Calculated properties

We ran DFT-LDA on monoclinic Hf2 Sc1 Zn9 (space group C2/m, #12) (remark: doubtful: it includes the strain energy of another functional's geometry) and found that its formation energy per atom is -0.25 eV per atom.